DFT results

- PtCo₂FeB₂ (space group Fmm2, #42): PBEsol+DMFT largest screened d-shell local moment in the paramagnetic phase 1.590 μ_B, largest instantaneous d-shell magnetic moment 2.218 μ_B, quasiparticle mass enhancement factor m*/mb 2.439
- LaYSeS (space group R3m): PBEsol mean density of states in a window of roughly ±0.2 eV centred on EF 0.459 states/eV per atom, average Fermi velocity 5.014 10⁵ m/s, Hill-averaged shear modulus GH 40.74 GPa, Hill Young's modulus EH 105.7 GPa, elastic stiffness c11 137.2 GPa, elastic stiffness c12 43.91 GPa